Calculated properties

At the DFT (PBE) level, K3TaTe4 (R3c, #161) shows an E_f of -0.79 eV atom⁻¹.
According to r2SCAN meta-GGA, CsLa2CuSe6 (C2/m, #12) has an E_f of -1.50 eV atom⁻¹.
At the DFT (PBE) level, V5Pd (C2/m, #12) shows an E_f of -0.06 eV atom⁻¹.
At the HSE06 hybrid DFT level, thorium nitride fluoride (Pnma, #62) shows an E_f of -2.94 eV atom⁻¹.
According to r2SCAN meta-GGA, Cs2As3 (Fmmm, #69) has an E_f of -0.59 eV atom⁻¹.
According to r²SCAN+rVV10, Rb3VCl5 (P2_1/m, #11) has an E_f of -2.11 eV atom⁻¹.
At the r²SCAN+rVV10 level, K2LaIO6 (Fm-3m) shows an E_f of -1.92 eV atom⁻¹.
At the r²SCAN+U+rVV10 level, Zn2FeOCl5 (Amm2, #38) shows an E_f of -1.32 eV atom⁻¹.
According to r²SCAN+rVV10, MnS2O7 (C2, #5) has an E_f of -1.57 eV atom⁻¹.
At the r2SCAN meta-GGA level, CaMgCu2As2 (P-3m1, #164) shows an E_f of -0.68 eV atom⁻¹.
At the r2SCAN meta-GGA level, Ni7O8 (Fm-3m, #225) shows an E_f of -1.16 eV atom⁻¹.
According to r2SCAN meta-GGA, LaAuSb (P63/mmc) has an E_f of -1.12 eV atom⁻¹.
At the r²SCAN+U level, beta-vanadium pentoxide (P2_1/m, #11) shows an E_f of -2.27 eV atom⁻¹. Experimentally, V2O5 (Pmmn) has a formation enthalpy of -373 kcal/mol (298 K).
At the r²SCAN+U level, lanthanum nickel manganite (I4/m, #87) shows an E_f of -2.84 eV atom⁻¹.
According to r²SCAN+U, Li2CrO3 (Ama2, #40) has an E_f of -2.23 eV atom⁻¹.
According to DFT (PBE), tetragonal barium tungstate has an E_f of -2.68 eV atom⁻¹. In experiments on it, the formation enthalpy is -407 kcal/mol (298 K).
According to r²SCAN+rVV10, BaGa2Te4 (I422, #97) has an E_f of -0.93 eV atom⁻¹.
At the r²SCAN+rVV10 level, CoF2 (Fm-3m) shows an E_f of -2.24 eV atom⁻¹. When CoF2 (P42/mnm) is measured, the formation enthalpy is -671.5 kJ/mol, or -2.32 eV/atom (298.15 K).
According to DFT (PBE), PbS (P21/m) has an E_f of -0.42 eV atom⁻¹. Measurements on PbS (Fm-3m) find a formation enthalpy of -0.5203 eV/atom (298 K).
At the r2SCAN meta-GGA level, CsKCrI4 (P-4n2, #118) shows an E_f of -1.20 eV atom⁻¹.
At the r²SCAN+rVV10 level, Mg2PoTe (Pbam) shows an E_f of -0.86 eV atom⁻¹.
According to r²SCAN+U+rVV10, FeMoCl6 (P-31c, #163) has an E_f of -1.19 eV atom⁻¹.
At the r2SCAN meta-GGA level, BaNi3As3 (Pm-3, #200) shows an E_f of -0.59 eV atom⁻¹.
At the HSEsol level, Ra2SnBr3Cl3 (Pnma) shows an E_f of -2.03 eV atom⁻¹.
At the r2SCAN meta-GGA level, La2Cd9Bi9 (Cm, #8) shows an E_f of -0.19 eV atom⁻¹.
According to r2SCAN meta-GGA, Y6CoBi2 (P-62m, #189) has an E_f of -0.55 eV atom⁻¹.
At the DFT (PBE) level, LiGdTl (P6_3/mmc, #194) shows an E_f of -0.29 eV atom⁻¹.
At the r2SCAN meta-GGA level, Na2Mg(CO3)2 (R-3, #148) shows an E_f of -2.04 eV atom⁻¹.
According to r2SCAN meta-GGA, corrugated-layer lithium iron(III) oxide has an E_f of -1.89 eV atom⁻¹. Measurements on LiFeO2 (cubic, Fm-3m) find a formation enthalpy of -769 kJ/mol (298 K).
According to r2SCAN meta-GGA, NaNO2 (Pmmn) has an E_f of -0.92 eV atom⁻¹. Experiment gives NaNO2 (rhombic, Imm2) a formation enthalpy of -359 kJ/mol, or -0.93 eV/atom (298 K).
At the r²SCAN+U level, Au3Mo4F32 (P-1) shows an E_f of -2.12 eV atom⁻¹.
At the DFT (PBE) level, Ba3In2O5Cl2 (I4/mmm, #139) shows an E_f of -2.21 eV atom⁻¹.